DFT (r2SCAN) gives monoclinic Sc4Zr2C3S3 (No. 15) a Sc 3d partial density of states at the Fermi level per eV per Sc atom of 0.45, a Zr 4d partial density of states at the Fermi level per eV per Zr atom of 0.60, a C 2p partial density of states at the Fermi level per eV per C atom of 0.063 and a S 3p partial density of states at the Fermi level per eV per S atom of 0.047. r²SCAN+U gives orthorhombic MgNiPdO4 (No. 74) a pressure derivative of the band gap of -7.8 meV/GPa, a calculated band gap volume deformation potential of 1.29 eV, a calculated volume deformation potential of the minimum direct band gap of 0.60 eV, a d ln μ/d ln V of the magnetic moment μ of -0.03 and a bulk modulus (K) of 165 GPa. r²SCAN+rVV10 gives monoclinic CaAgHgBr5 (No. 15) a Bader volume averaged over Ag sites of 24.1 Å³, a Bader volume averaged over Ca sites of 13.5 Å³, a Bader volume averaged over Hg sites of 26.6 Å³ and a Bader volume averaged over Br sites of 39.4 Å³. DFT (r2SCAN) predicts that cubic Ba2CaPtO6 (No. 225) has a Ba 5d partial density of states at the Fermi level per eV per Ba atom of 0.070, a Ca 3d partial density of states at the Fermi level per eV per Ca atom of 0.062, a Pt 5d partial density of states at the Fermi level per eV per Pt atom of 1.05 and an O 2p partial density of states at the Fermi level per eV per O atom of 0.28. r²SCAN+rVV10 gives monoclinic NiPt2Se6 (No. 12) a CIELAB lightness L* of 73, a CIELAB a* of 1, a CIELAB b* of -3 and a CIELAB chroma C* of 3. DFT (r2SCAN) gives KCuPdS5 (P21/m) an electric field gradient Vzz at K of 0.89 ×10²¹ V/m², an asymmetry parameter η of the K EFG tensor of 0.55, a K NQCC (absolute value) of 1.30 MHz, a frequency of the uppermost K NQR line of 0.683 MHz, an electric field gradient Vzz at Cu of 2.32 ×10²¹ V/m² and an asymmetry parameter η of the Cu EFG tensor of 0.14. DFT (r2SCAN) gives orthorhombic Mg2CuAu5 (No. 55) a plasma energy ħω_p of 6.96 eV, a vF,rms of 10.3 ×10⁵ m/s, a λ × ρ0 of 11.0 ×10⁻¹⁶ Ω m², a minimum plasma energy ħω_p of 6.86 eV, a maximum plasma energy ħω_p of 7.06 eV and a ρ × λ (best axis) of 10.8 ×10⁻¹⁶ Ω m². DFT (r2SCAN) predicts that monoclinic Fe4NiRh (No. 12) has an electric field gradient Vzz at Ni of 3.49 ×10²¹ V/m², an asymmetry parameter η of the Ni EFG tensor of 0.13, a Ni NQCC (absolute value) of 13.7 MHz, a frequency of the uppermost Ni NQR line of 6.85 MHz, an electric field gradient Vzz at Rh of 1.22 ×10²¹ V/m² and an asymmetry parameter η of the Rh EFG tensor of 0.61. DFT (r2SCAN) predicts that rhombohedral VMo6 (No. 166) has a V 3d partial density of states at the Fermi level per eV per V atom of 0.62 and a Mo 4d partial density of states at the Fermi level per eV per Mo atom of 0.39. r²SCAN+rVV10 predicts that tetragonal K2ZnSn2Se6 (No. 130) has an electric field gradient Vzz at Zn of -0.42 ×10²¹ V/m², an asymmetry parameter η of the Zn EFG tensor of 0.00, a Zn NQCC (absolute value) of 1.23 MHz, a frequency of the uppermost Zn NQR line of 0.369 MHz, an electric field gradient Vzz at Sn of 8.28 ×10²¹ V/m² and an asymmetry parameter η of the Sn EFG tensor of 0.35. DFT (r2SCAN) predicts that cubic Sr4MgRh3O12 (No. 229) has a bulk modulus (K) of 151 GPa. r²SCAN+rVV10 predicts that Sr5Ga2Bi6 (Pbam) has an occupied Bi 6p band center relative to the Fermi level of -2.03 eV. DFT (r2SCAN) gives tetragonal BaIrZnGa2 (No. 123) an Im ε_inter at ħω = 0.5 eV of 0.44, an Im ε_inter at ħω = 0.75 eV of 1.8, an Im ε_inter at ħω = 1 eV of 4.7, an Im ε_inter at ħω = 1.25 eV of 8.3, an Im ε_inter at ħω = 1.5 eV of 9.9 and an Im ε_inter at ħω = 2 eV of 12. r²SCAN+U gives UWO5 (P2221) a V/N of 14.0 A^3/atom. hybrid DFT (HSE06) predicts that cubic cesium hexachloromolybdate(IV) (No. 225) has a maximum magnitude of the atomic-sphere moment μ(Mo) of 1.40 μB. DFT (r2SCAN) predicts that monoclinic K3NaHf2S6 (No. 12) has an avg. Bader charge (K) of 0.80 e, an avg. Bader charge (Na) of 0.86 e, an avg. Bader charge (Hf) of 2.29 e and an avg. Bader charge (S) of -1.31 e. DFT (r2SCAN) gives monoclinic Ni6Cu5Sb (No. 10) a shortest Ni–Cu bond length of 2.46 Å and a shortest Ni–Sb bond length of 2.53 Å. hybrid DFT (HSE06) gives orthorhombic K2Bi(IO3)5 (No. 39) a calculated min. direct gap of 4.32 eV, a calculated SOC-corrected band gap of 3.94 eV and a calculated spin-orbit-corrected direct band-gap energy of 3.94 eV. DFT (r2SCAN) gives tetragonal HfNbMn2 (No. 139) an electric field gradient Vzz at Hf of 4.45 ×10²¹ V/m², an asymmetry parameter η of the Hf EFG tensor of 0.00, a Hf NQCC (absolute value) of 363 MHz, a frequency of the uppermost Hf NQR line of 77.7 MHz, an electric field gradient Vzz at Nb of -2.55 ×10²¹ V/m² and an asymmetry parameter η of the Nb EFG tensor of 0.00. r²SCAN+U+rVV10 predicts that orthorhombic NH4CoPO4·H2O (No. 62) has a magnetization M of 0.00 μB/atom. r²SCAN+rVV10 shifted to the HSE06 gap predicts that tetragonal LiCuIn2Se4 (No. 82) has a calculated absorption edge offset above Eg of 0.02 eV, a photon energy at which the direct absorption coefficient reaches 10 μm⁻¹ of 2.63 eV, a direct contribution to the absorption coefficient at 589 nm of 5.9 per μm and a limiting efficiency of a 0.5-micrometre-thick solar cell based on the direct absorption spectrum of 30.0 %. hybrid DFT (HSE06) gives Ta2Ir2AlSb (I-42d) a calculated bandgap energy of 1.24 eV. r²SCAN+rVV10 gives orthorhombic AgMgIn2Te4 (No. 42) a shortest Mg–Te bond length of 2.78 Å, a shortest Ag–Te bond length of 2.80 Å and a shortest In–Te bond length of 2.85 Å. DFT (r2SCAN) gives rhombohedral Mg4Rh3Ag (No. 166) a bulk modulus K of 113 GPa. r²SCAN+rVV10 predicts that orthorhombic La2NiSb (No. 62) has a bulk modulus K of 58 GPa. DFT (r2SCAN) predicts that YPd7Si2 (I4/mmm) has a CIELAB lightness L* of 78, a CIELAB a* of -2, a CIELAB b* of 0.00 and a CIELAB chroma C* of 2. DFT (r2SCAN) gives tetragonal Sr2Pt4Zn3In (No. 115) an absorption cross section per particle volume (C_abs/V) for a small sphere immersed in water, 400 to 700 nm of 23 μm²/μm³ and an absorption cross section per particle volume (C_abs/V) for a small sphere immersed in water, 700 to 1350 nm of 4.8 μm²/μm³. r²SCAN+rVV10 predicts that C14H19BF2O3 (P-1) has an electron effective mass m* of 11.00 m_0. hybrid DFT (HSE06) gives orthorhombic Ba4PtTi2O10 (No. 64) a calculated min. direct gap of 3.72 eV, a calculated SOC-corrected band gap of 3.60 eV and a calculated spin-orbit-corrected direct band-gap energy of 3.61 eV. r²SCAN+U gives monoclinic Rb2NaUBr6 (No. 14) an opposite-spin valence band edge below the VBM of 2.58 eV and an opposite-spin conduction band edge above the CBM of 0.16 eV. DFT (r2SCAN) predicts that Ta2NiP (Amm2) has a bulk modulus K of 247 GPa. hybrid DFT (HSE06) predicts that orthorhombic BaEr2Se4 (No. 62) (remark: 4f levels left out) has a calculated min. direct gap of 2.10 eV.